otherwise H-saturated Si(110) surface, band of the antisymmetric Ge-Cl stretch of Cl bonded to Ge (2 modes per cell) at the reacting site after the step GeCl4(g) → GeCl3* + Cl* (at two bonded surface atoms (bare Si and bare Si)), 1.3 nm² cell | rev-vdW-DF2 (remark: not checked against measurements; the product may have lower forms) | surface-normal component of the infrared intensity per cell: 1.8 km/mol
hydroxyl-terminated bixbyite Y₂O₃(111) with 3.1 bridging OH groups per square nanometer, band of the antisymmetric Mo-O stretch of O bonded to Mo and Y (2 modes per cell) at the reacting site after the step O-H* + MoO2Cl2 → O-MoO2Cl* + HCl, 1.9 nm² cell | r2SCAN+rVV10 (remark: not checked against measurements; the product may have lower forms) | surface-normal component of the infrared intensity per cell: 6.5 km/mol